First-principles data

AlBNAs [P-6m2, no. 187] was studied in PBE+D3, where its enthalpy of formation equals -0.2 eV per atom.
Within DFT-r2SCAN, Ti4Mo2CN [P-3m1] is found to have a volume per atom of 13 A^3/atom.
Mg3Y2As4 [P-43m, no. 215] (+1.5% (001) biaxial strain) was studied in RPBE, where its harmonic mean of the directional hole effective masses equals 0.514 m_0, its elastic strain energy equals 3.191 meV per atom and its mean in-plane normal stress in the tension-positive convention equals 1.158 GPa.
When unstrained AlSb (zincblende, F-43m) is measured, the static permittivity is 11. Within DFT-PBE, AlSb (-1% [111] uniaxial strain) (remark: doubtful) is found to have a low-frequency dielectric constant of 13.
Within DFT-r2SCAN, MgAg [Pm-3m, no. 221] (lattice fixed to that of YAg) (remark: without LO-TO splitting) is found to have a highest Γ-point phonon frequency of 98 cm-1.
Within DFT-PBEsol, RbInTe2 [I4/mcm, no. 140] is found to have a wavenumber of the lowest-lying optical phonon at the Brillouin zone centre (negative if imaginary) of 42.82 cm-1, a mean electronic dielectric constant ε∞ of 7.518 and an orientationally averaged refractive index in the long-wavelength limit of 2.742.
Within DFT-r2SCAN, bixbyite In2O3 (remark: doubtful: two programs disagree under PBEsol) is found to have a harmonic mean of the directional hole effective masses of 7.220 m_0.
In2Ga3As5 [R3m, no. 160] was studied in GFN1-xTB (tight binding), where its volume per atom equals 25 A^3/atom.